gas-phase reaction AlCl2(NH2) → AlCl(NH2) + Cl
functional: a collision-limit estimate on PBE0-D3(BJ)
remark: not checked against measurements
log10 of an upper bound on the high-pressure rate constant in s⁻¹ (200 °C): -36.1
log10 of an upper bound on the high-pressure rate constant in s⁻¹ (300 °C): -26.9
log10 of an upper bound on the high-pressure rate constant in s⁻¹ (400 °C): -20.4

gas-phase reaction Cu(hfac) → Cu + hfac, hfac: hexafluoroacetylacetonato
functional: a collision-limit estimate on PBE0-D3(BJ)
remark: not checked against measurements
log10 of an upper bound on the high-pressure rate constant in s⁻¹ (200 °C): -21.3
log10 of an upper bound on the high-pressure rate constant in s⁻¹ (300 °C): -14.5
log10 of an upper bound on the high-pressure rate constant in s⁻¹ (400 °C): -9.7

gas-phase reaction SiF3Br → SiF2Br + F
functional: a collision-limit estimate on r2SCAN-D4//PBE0-D3(BJ)
remark: not checked against measurements
log10 of an upper bound on the high-pressure rate constant in s⁻¹ (200 °C): -53.1
log10 of an upper bound on the high-pressure rate constant in s⁻¹ (300 °C): -40.7
log10 of an upper bound on the high-pressure rate constant in s⁻¹ (400 °C): -32.0

gas-phase reaction ReO3Br → ReO3 + Br
functional: a collision-limit estimate on CCSD(T)//PBE0-D3(BJ)
remark: not checked against measurements
log10 of an upper bound on the high-pressure rate constant in s⁻¹ (200 °C): -20.9
log10 of an upper bound on the high-pressure rate constant in s⁻¹ (300 °C): -14.3
log10 of an upper bound on the high-pressure rate constant in s⁻¹ (400 °C): -9.7

gas-phase reaction Mo(nPr)F5 → MoF5 + nPr
functional: a collision-limit estimate on PBE0-D3(BJ)
remark: not checked against measurements
log10 of an upper bound on the high-pressure rate constant in s⁻¹ (200 °C): 9.1
log10 of an upper bound on the high-pressure rate constant in s⁻¹ (300 °C): 11.1
log10 of an upper bound on the high-pressure rate constant in s⁻¹ (400 °C): 12.5

gas-phase reaction AlMe2Cl(SMe2) → AlMe2Cl + Me2S
functional: a collision-limit estimate on ωB97M(2)//PBE0-D3(BJ)
remark: not checked against measurements
log10 of an upper bound on the high-pressure rate constant in s⁻¹ (200 °C): 9.0
log10 of an upper bound on the high-pressure rate constant in s⁻¹ (300 °C): 10.7
log10 of an upper bound on the high-pressure rate constant in s⁻¹ (400 °C): 11.8

gas-phase reaction AsMe2(NMe2) → AsMe2 + NMe2
functional: a collision-limit estimate on ωB97M-V//PBE0-D3(BJ)
remark: not checked against measurements
log10 of an upper bound on the high-pressure rate constant in s⁻¹ (200 °C): -6.6
log10 of an upper bound on the high-pressure rate constant in s⁻¹ (300 °C): -2.1
log10 of an upper bound on the high-pressure rate constant in s⁻¹ (400 °C): 1.1

gas-phase reaction BiF3 → BiF2 + F
functional: a collision-limit estimate on PBE0-D3(BJ)
remark: not checked against measurements
log10 of an upper bound on the high-pressure rate constant in s⁻¹ (200 °C): -29.1
log10 of an upper bound on the high-pressure rate constant in s⁻¹ (300 °C): -21.0
log10 of an upper bound on the high-pressure rate constant in s⁻¹ (400 °C): -15.4

gas-phase reaction MgCl(NCO) → MgCl + NCO
functional: a collision-limit estimate on r2SCAN-D4//PBE0-D3(BJ)
remark: not checked against measurements
log10 of an upper bound on the high-pressure rate constant in s⁻¹ (200 °C): -30.5
log10 of an upper bound on the high-pressure rate constant in s⁻¹ (300 °C): -22.0
log10 of an upper bound on the high-pressure rate constant in s⁻¹ (400 °C): -16.1

gas-phase reaction TaF4(NEt2) → TaF4 + NEt2
functional: a collision-limit estimate on PBE0-D3(BJ)
remark: not checked against measurements
log10 of an upper bound on the high-pressure rate constant in s⁻¹ (200 °C): -18.2
log10 of an upper bound on the high-pressure rate constant in s⁻¹ (300 °C): -11.6
log10 of an upper bound on the high-pressure rate constant in s⁻¹ (400 °C): -6.9

gas-phase reaction GaH2(SiMe3) → GaH2 + SiMe3
functional: a collision-limit estimate on ωB97M-V//PBE0-D3(BJ)
remark: not checked against measurements
log10 of an upper bound on the high-pressure rate constant in s⁻¹ (200 °C): -14.4
log10 of an upper bound on the high-pressure rate constant in s⁻¹ (300 °C): -8.8
log10 of an upper bound on the high-pressure rate constant in s⁻¹ (400 °C): -4.9

gas-phase reaction TeH(SiMe3) → TeH + SiMe3
functional: a collision-limit estimate on PBE0-D3(BJ)
remark: not checked against measurements; spin-orbit coupling is treated only roughly
log10 of an upper bound on the high-pressure rate constant in s⁻¹ (200 °C): -13.7
log10 of an upper bound on the high-pressure rate constant in s⁻¹ (300 °C): -8.4
log10 of an upper bound on the high-pressure rate constant in s⁻¹ (400 °C): -4.6

gas-phase reaction LaCl2(OSiMe3) → LaCl2 + OSiMe3
functional: a collision-limit estimate on ωB97M(2)//PBE0-D3(BJ)
remark: not checked against measurements
log10 of an upper bound on the high-pressure rate constant in s⁻¹ (200 °C): -43.4
log10 of an upper bound on the high-pressure rate constant in s⁻¹ (300 °C): -32.4
log10 of an upper bound on the high-pressure rate constant in s⁻¹ (400 °C): -24.8

gas-phase reaction SiH3(hmds) → SiH3 + hmds, hmds: bis(trimethylsilyl)amido
functional: a collision-limit estimate on CCSD(T)//PBE0-D3(BJ)
remark: not checked against measurements
log10 of an upper bound on the high-pressure rate constant in s⁻¹ (200 °C): -30.0
log10 of an upper bound on the high-pressure rate constant in s⁻¹ (300 °C): -21.4
log10 of an upper bound on the high-pressure rate constant in s⁻¹ (400 °C): -15.3

gas-phase reaction MnCp(CO)2(NH3) → MnCp(CO)(NH3) + CO
functional: a collision-limit estimate on ωB97M-V//PBE0-D3(BJ)
remark: not checked against measurements; unsure, as CCSD(T) disagrees; a ground state's spin is unsure
log10 of an upper bound on the high-pressure rate constant in s⁻¹ (200 °C): 4.3
log10 of an upper bound on the high-pressure rate constant in s⁻¹ (300 °C): 6.9
log10 of an upper bound on the high-pressure rate constant in s⁻¹ (400 °C): 8.8

gas-phase reaction MgCpEt → MgCp + Et
functional: a collision-limit estimate on CCSD(T)//PBE0-D3(BJ)
remark: not checked against measurements
log10 of an upper bound on the high-pressure rate constant in s⁻¹ (200 °C): -8.3
log10 of an upper bound on the high-pressure rate constant in s⁻¹ (300 °C): -3.6
log10 of an upper bound on the high-pressure rate constant in s⁻¹ (400 °C): -0.3

gas-phase reaction Hf(NEt2)(OMe)3 → Hf(NEt2)(OMe)2 + OMe
functional: a collision-limit estimate on ωB97M(2)//PBE0-D3(BJ)
remark: not checked against measurements
log10 of an upper bound on the high-pressure rate constant in s⁻¹ (200 °C): -34.9
log10 of an upper bound on the high-pressure rate constant in s⁻¹ (300 °C): -25.4
log10 of an upper bound on the high-pressure rate constant in s⁻¹ (400 °C): -18.7

gas-phase reaction InCl3(OH2) → InCl3 + H2O
functional: a collision-limit estimate on ωB97M-V//PBE0-D3(BJ)
remark: not checked against measurements
log10 of an upper bound on the high-pressure rate constant in s⁻¹ (200 °C): 7.6
log10 of an upper bound on the high-pressure rate constant in s⁻¹ (300 °C): 9.1
log10 of an upper bound on the high-pressure rate constant in s⁻¹ (400 °C): 10.2

gas-phase reaction HfCl3(hmds) → HfCl3 + hmds, hmds: bis(trimethylsilyl)amido
functional: a collision-limit estimate on ωB97M-V//PBE0-D3(BJ)
remark: not checked against measurements
log10 of an upper bound on the high-pressure rate constant in s⁻¹ (200 °C): -32.1
log10 of an upper bound on the high-pressure rate constant in s⁻¹ (300 °C): -22.9
log10 of an upper bound on the high-pressure rate constant in s⁻¹ (400 °C): -16.4

gas-phase reaction Si(SiH3)(OMe)3 → Si(SiH3)(OMe)2 + OMe
functional: a collision-limit estimate on ωB97M-V//PBE0-D3(BJ)
remark: not checked against measurements
log10 of an upper bound on the high-pressure rate constant in s⁻¹ (200 °C): -34.6
log10 of an upper bound on the high-pressure rate constant in s⁻¹ (300 °C): -25.2
log10 of an upper bound on the high-pressure rate constant in s⁻¹ (400 °C): -18.5

gas-phase reaction AuMe3(PEt3) → AuMe3 + PEt3
functional: a collision-limit estimate on CCSD(T)//PBE0-D3(BJ)
remark: not checked against measurements
log10 of an upper bound on the high-pressure rate constant in s⁻¹ (200 °C): -0.4
log10 of an upper bound on the high-pressure rate constant in s⁻¹ (300 °C): 3.1
log10 of an upper bound on the high-pressure rate constant in s⁻¹ (400 °C): 5.5

gas-phase reaction WF5 → WF4 + F
functional: a collision-limit estimate on PBE0-D3(BJ)
remark: not checked against measurements
log10 of an upper bound on the high-pressure rate constant in s⁻¹ (200 °C): -33.9
log10 of an upper bound on the high-pressure rate constant in s⁻¹ (300 °C): -25.2
log10 of an upper bound on the high-pressure rate constant in s⁻¹ (400 °C): -19.0

gas-phase reaction Rh(acac)(C4H6) → Rh(C4H6) + acac, C4H6: butadiene, acac: acetylacetonato
functional: a collision-limit estimate on r2SCAN-D4//PBE0-D3(BJ)
remark: not checked against measurements
log10 of an upper bound on the high-pressure rate constant in s⁻¹ (200 °C): -27.4
log10 of an upper bound on the high-pressure rate constant in s⁻¹ (300 °C): -18.8
log10 of an upper bound on the high-pressure rate constant in s⁻¹ (400 °C): -12.9

gas-phase reaction TiCl4(NMe3) → TiCl4 + NMe3
functional: a collision-limit estimate on r2SCAN-D4//PBE0-D3(BJ)
remark: not checked against measurements; at the collision or kT/h limit
log10 of an upper bound on the high-pressure rate constant in s⁻¹ (300 °C): 13.1
log10 of an upper bound on the high-pressure rate constant in s⁻¹ (400 °C): 13.1

gas-phase reaction TaCl4(NH2) → TaCl4 + NH2
functional: a collision-limit estimate on r2SCAN-D4//PBE0-D3(BJ)
remark: not checked against measurements
log10 of an upper bound on the high-pressure rate constant in s⁻¹ (200 °C): -19.5
log10 of an upper bound on the high-pressure rate constant in s⁻¹ (300 °C): -12.9
log10 of an upper bound on the high-pressure rate constant in s⁻¹ (400 °C): -8.3

gas-phase reaction Ga(iPr)Cl2 → GaCl2 + iPr
functional: a collision-limit estimate on ωB97M-V//PBE0-D3(BJ)
remark: not checked against measurements
log10 of an upper bound on the high-pressure rate constant in s⁻¹ (200 °C): -11.3
log10 of an upper bound on the high-pressure rate constant in s⁻¹ (300 °C): -5.9
log10 of an upper bound on the high-pressure rate constant in s⁻¹ (400 °C): -2.2

gas-phase reaction ZrBr(OMe)3 → ZrBr(OMe)2 + OMe
functional: a collision-limit estimate on r2SCAN-D4//PBE0-D3(BJ)
remark: not checked against measurements
log10 of an upper bound on the high-pressure rate constant in s⁻¹ (200 °C): -30.5
log10 of an upper bound on the high-pressure rate constant in s⁻¹ (300 °C): -21.7
log10 of an upper bound on the high-pressure rate constant in s⁻¹ (400 °C): -15.6

gas-phase reaction [In(NHMe)3]2 → 2 In(NHMe)3
functional: a collision-limit estimate on PBE0-D3(BJ)
remark: not checked against measurements
log10 of an upper bound on the high-pressure rate constant in s⁻¹ (200 °C): -1.1
log10 of an upper bound on the high-pressure rate constant in s⁻¹ (300 °C): 2.7
log10 of an upper bound on the high-pressure rate constant in s⁻¹ (400 °C): 5.3

gas-phase reaction B(SiMe3)3 → B(SiMe3)2 + SiMe3
functional: a collision-limit estimate on r2SCAN-D4//PBE0-D3(BJ)
remark: not checked against measurements
log10 of an upper bound on the high-pressure rate constant in s⁻¹ (200 °C): -14.4
log10 of an upper bound on the high-pressure rate constant in s⁻¹ (300 °C): -8.3
log10 of an upper bound on the high-pressure rate constant in s⁻¹ (400 °C): -3.9

gas-phase reaction YCl2(SMe) → YCl2 + SMe
functional: a collision-limit estimate on PBE0-D3(BJ)
remark: not checked against measurements
log10 of an upper bound on the high-pressure rate constant in s⁻¹ (200 °C): -21.3
log10 of an upper bound on the high-pressure rate constant in s⁻¹ (300 °C): -14.4
log10 of an upper bound on the high-pressure rate constant in s⁻¹ (400 °C): -9.5

gas-phase reaction SrF2 → SrF + F
functional: a collision-limit estimate on ωB97M(2)//PBE0-D3(BJ)
remark: not checked against measurements
log10 of an upper bound on the high-pressure rate constant in s⁻¹ (200 °C): -45.7
log10 of an upper bound on the high-pressure rate constant in s⁻¹ (300 °C): -35.0
log10 of an upper bound on the high-pressure rate constant in s⁻¹ (400 °C): -27.4

gas-phase reaction PCl2I → PCl2 + I
functional: a collision-limit estimate on ωB97M-V//PBE0-D3(BJ)
remark: not checked against measurements
log10 of an upper bound on the high-pressure rate constant in s⁻¹ (200 °C): -3.3
log10 of an upper bound on the high-pressure rate constant in s⁻¹ (300 °C): 0.1
log10 of an upper bound on the high-pressure rate constant in s⁻¹ (400 °C): 2.5